DFT results

| Crystal | Symmetry | Functional | Result |
|---|---|---|---|
| Sr10Pd | C2/m, #12 | r2SCAN meta-GGA | D(E_F) 0.58 per eV per atom |
| MnInAlTe4 | I-4 | r2SCAN+rVV10 | in-plane electron effective mass m*_ab 0.50 m_0; electron effective mass along c 0.62 m_0 |
| NiGeAs4 | P21/c, #14 | r2SCAN meta-GGA | unscreened free-carrier plasma energy ħω_p 2.89 eV; smallest principal Drude plasma energy ħω_p 2.43 eV; lowest plasmon excitation energy 19.31 eV; solar absorptance α_s (opaque) 41 %; luminous transmittance of a 10 nm thick film 13 %; energy width ΔE of the hyperbolic window 0.00 eV |
| Ru | Fm-3m, #225 | r2SCAN meta-GGA | mean Ru Bader volume 13.6 Å^3 |